DFT results

We ran ωB97M(2)//PBE0-D3(BJ) on the gas-phase reaction ReO3(OH) → ReO3 + OH (remark: not checked against measurements) and found that its bond dissociation enthalpy at 298 K is 443.9 kJ/mol. We ran r2SCAN-D4//PBE0-D3(BJ) on the gas-phase reaction BMe(OMe)2 → B(OMe)2 + Me (remark: not checked against measurements) and found that its bond dissociation enthalpy at 298 K is 411.7 kJ/mol. We ran PBE0-D3(BJ) on the gas-phase reaction Mn(allyl)2 → Mn(allyl) + allyl (remark: not checked against measurements; a ground state's spin is unsure) and found that its bond dissociation enthalpy at 298 K is 204.9 kJ/mol and its reaction entropy at 298 K and 1 bar is 193 J/(mol K). We ran r2SCAN-D4//PBE0-D3(BJ) on the gas-phase reaction Al(NMe2)2(OH) → Al(NMe2)2 + OH (remark: not checked against measurements) and found that its bond dissociation enthalpy at 298 K is 516.9 kJ/mol. When the gas-phase reaction WCl2(OH)4 → WCl(OH)4 + Cl is calculated with PBE0-D3(BJ), the bond dissociation enthalpy at 298 K is 262.4 kJ/mol and the reaction entropy at 298 K and 1 bar is 137 J/(mol K). We ran PBE0-D3(BJ) on the gas-phase reaction AuMe3(CNMe) → AuMe3 + CNMe (CNMe: methyl isocyanide) (remark: this method missed its lab check) and found that its bond dissociation enthalpy at 298 K is 144.0 kJ/mol and its reaction entropy at 298 K and 1 bar is 144 J/(mol K). We ran CCSD(T)//PBE0-D3(BJ) on the gas-phase reaction TaF4(OtBu) → TaF3(OtBu) + F and found that its bond dissociation enthalpy at 298 K is 592.2 kJ/mol. When the gas-phase reaction Co(CO)2(NO)(PEt3) → Co(CO)(NO)(PEt3) + CO is calculated with r2SCAN-D4//PBE0-D3(BJ) (remark: this method missed its lab check; the functionals disagree widely; the program warned about an electronic state), the bond dissociation enthalpy at 298 K is 214.7 kJ/mol. When the gas-phase reaction ZrI3 → ZrI2 + I is calculated with r2SCAN-D4//PBE0-D3(BJ) (remark: not checked against measurements; a ground state's spin is unsure), the bond dissociation enthalpy at 298 K is 358.3 kJ/mol. When the gas-phase reaction TiF2(OH)2 → TiF2(OH) + OH is calculated with CCSD(T)//PBE0-D3(BJ) (remark: not checked against measurements), the bond dissociation enthalpy at 298 K is 442.8 kJ/mol. When the gas-phase reaction BiCl2(hmds) → BiCl2 + hmds (hmds: bis(trimethylsilyl)amido) is calculated with ωB97M(2)//PBE0-D3(BJ) (remark: not checked against measurements), the bond dissociation enthalpy at 298 K is 275.1 kJ/mol. When the gas-phase reaction NbF5(CO) → NbF5 + CO is calculated with r2SCAN-D4//PBE0-D3(BJ) (remark: not checked against measurements), the bond dissociation enthalpy at 298 K is 32.6 kJ/mol. When the gas-phase reaction IrCp(CO)(NCMe) → IrCp(CO) + MeCN (NCMe: acetonitrile) is calculated with ωB97M-V//PBE0-D3(BJ) (remark: not checked against measurements; a ground state's spin is unsure), the bond dissociation enthalpy at 298 K is 146.7 kJ/mol, the Gibbs energy of reaction at 298 K and 1 bar is 101 kJ/mol, the Gibbs energy of reaction at 500 K and 1 bar is 67 kJ/mol and the Gibbs energy of reaction at 700 K and 1 bar is 35 kJ/mol. When the gas-phase reaction Be(OMe)2 → Be(OMe) + OMe is calculated with CCSD(T)//PBE0-D3(BJ) (remark: not checked against measurements), the bond dissociation enthalpy at 298 K is 513.3 kJ/mol. We ran r2SCAN-D4//PBE0-D3(BJ) on the gas-phase reaction Sn(OSiMe3)4 → Sn(OSiMe3)3 + OSiMe3 (remark: not checked against measurements) and found that its bond dissociation enthalpy at 298 K is 372.2 kJ/mol. When the gas-phase reaction ZnMe(OCH2CF3) → ZnMe + OCH2CF3 is calculated with PBE0-D3(BJ) (remark: not checked against measurements), the bond dissociation enthalpy at 298 K is 367.6 kJ/mol and the reaction entropy at 298 K and 1 bar is 155 J/(mol K). We ran PBE0-D3(BJ) on the gas-phase reaction HfCp2Me2 → HfCpMe2 + Cp (remark: not checked against measurements) and found that its bond dissociation enthalpy at 298 K is 424.2 kJ/mol and its reaction entropy at 298 K and 1 bar is 244 J/(mol K). When the gas-phase reaction AsH2(NEtMe) → AsH2 + NEtMe is calculated with CCSD(T)//PBE0-D3(BJ) (remark: not checked against measurements), the bond dissociation enthalpy at 298 K is 224.7 kJ/mol. When the gas-phase reaction Zn(SiCl3)Cl → ZnCl + SiCl3 is calculated with ωB97M-V//PBE0-D3(BJ), the bond dissociation enthalpy at 298 K is 300.5 kJ/mol, the Gibbs energy of reaction at 298 K and 1 bar is 252 kJ/mol, the Gibbs energy of reaction at 500 K and 1 bar is 216 kJ/mol and the Gibbs energy of reaction at 700 K and 1 bar is 181 kJ/mol. When the gas-phase reaction CaCp2 → CaCp + Cp is calculated with ωB97M(2)//PBE0-D3(BJ) (remark: not checked against measurements), the bond dissociation enthalpy at 298 K is 387.9 kJ/mol. When the gas-phase reaction AgH → Ag + H is calculated with ωB97M-V//PBE0-D3(BJ) (remark: not checked against measurements), the bond dissociation enthalpy at 298 K is 234.6 kJ/mol, the Gibbs energy of reaction at 298 K and 1 bar is 210 kJ/mol, the Gibbs energy of reaction at 500 K and 1 bar is 192 kJ/mol and the Gibbs energy of reaction at 700 K and 1 bar is 174 kJ/mol. When the gas-phase reaction GaBr3(CO) → GaBr3 + CO is calculated with ωB97M(2)//PBE0-D3(BJ) (remark: this method missed its lab check), the bond dissociation enthalpy at 298 K is 25.2 kJ/mol. We ran ωB97M-V//PBE0-D3(BJ) on the gas-phase reaction TiF2 → TiF + F and found that its bond dissociation enthalpy at 298 K is 617.5 kJ/mol, its Gibbs energy of reaction at 298 K and 1 bar is 582 kJ/mol, its Gibbs energy of reaction at 500 K and 1 bar is 557 kJ/mol and its Gibbs energy of reaction at 700 K and 1 bar is 532 kJ/mol. When the gas-phase reaction SiH3(NiPr2) → SiH2(NiPr2) + H is calculated with ωB97M-V//PBE0-D3(BJ), the bond dissociation enthalpy at 298 K is 374.4 kJ/mol, the Gibbs energy of reaction at 298 K and 1 bar is 340 kJ/mol, the Gibbs energy of reaction at 500 K and 1 bar is 316 kJ/mol and the Gibbs energy of reaction at 700 K and 1 bar is 291 kJ/mol. When the gas-phase reaction Zr(OMe)3(SH) → Zr(OMe)3 + SH is calculated with ωB97M(2)//PBE0-D3(BJ) (remark: not checked against measurements), the bond dissociation enthalpy at 298 K is 379.9 kJ/mol. We ran r2SCAN-D4//PBE0-D3(BJ) on the gas-phase reaction B(hmds)3 → B(hmds)2 + hmds (hmds: bis(trimethylsilyl)amido) (remark: not checked against measurements) and found that its bond dissociation enthalpy at 298 K is 399.8 kJ/mol. We ran ωB97M(2)//PBE0-D3(BJ) on the gas-phase reaction AgEt → Ag + Et and found that its bond dissociation enthalpy at 298 K is 162.5 kJ/mol. When the gas-phase reaction GaEt2 → GaEt + Et is calculated with ωB97M-V//PBE0-D3(BJ) (remark: not checked against measurements), the bond dissociation enthalpy at 298 K is 120.4 kJ/mol, the Gibbs energy of reaction at 298 K and 1 bar is 67 kJ/mol, the Gibbs energy of reaction at 500 K and 1 bar is 29 kJ/mol and the Gibbs energy of reaction at 700 K and 1 bar is -8 kJ/mol. We ran ωB97M-V//PBE0-D3(BJ) on the gas-phase reaction GaCl2(OAc) → GaCl2 + OAc (remark: not checked against measurements) and found that its bond dissociation enthalpy at 298 K is 448.5 kJ/mol, its Gibbs energy of reaction at 298 K and 1 bar is 394 kJ/mol, its Gibbs energy of reaction at 500 K and 1 bar is 356 kJ/mol and its Gibbs energy of reaction at 700 K and 1 bar is 319 kJ/mol. When the gas-phase reaction MoCl5(OMe2) → MoCl5 + Me2O is calculated with r2SCAN-D4//PBE0-D3(BJ) (remark: this method missed its lab check), the bond dissociation enthalpy at 298 K is 60.3 kJ/mol. When the gas-phase reaction BMe3(C2H4) → BMe3 + C2H4 is calculated with PBE0-D3(BJ) (remark: this method missed its lab check; a ligand is only loosely held), the bond dissociation enthalpy at 298 K is 4.4 kJ/mol and the reaction entropy at 298 K and 1 bar is 103 J/(mol K). We ran r2SCAN-D4//PBE0-D3(BJ) on the gas-phase reaction AlF → Al + F (remark: not checked against measurements) and found that its bond dissociation enthalpy at 298 K is 662.4 kJ/mol.